{"compound": "TlNaS2", "space_group": "R-3m", "method": "r2SCAN", "V/N [Å3/atom]": 22.2}
{"compound": "CuCsBr2", "space_group": "Cmcm", "method": "r2SCAN", "V/N [Å3/atom]": 31.2}